DFT results

LAK on r2SCAN geometries gives a Ga atom (bonded to 4 O; 2.07 Å from the defect) at an O vacancy (charge +2; the missing O was bonded to 1 Ga and 3 Zn; nearest metals Zn at 2.1 Å, Zn at 2.1 Å, Ga at 2.1 Å, Zn at 2.3 Å and Ga at 3.1 Å) in a-InGaZnO4 (remark: such values missed their lab check; a learned potential made the glass) a C_Q (e²qQ/h) of ⁷¹Ga of 13.1 MHz. r2SCAN+rVV10 predicts that the band of the C-C stretch of CH3 bonded to C (mixed with the N-C stretch of CH3 bonded to N; one mode per cell) at the reacting site before the step O-H* + O-Hf(NEtMe)3* → (O)2Hf(NEtMe)2* + HNEtMe (earlier: Hf(NEtMe)4 binds at O-H and loses NEtMe as HNEtMe) on amorphous SiO2 with 4.1 OH per nm² (1.5 nm² cell) (remark: not checked against measurements; one small patch, and a learned potential made the glass) has an out-of-plane IR intensity per cell of 2.6 km/mol.